Computed values

HfCrFeAl (110) (F4̄3m) (6.5 Å film) was studied in DFT (LDA), where its magnetization M equals 0.86 μB/atom.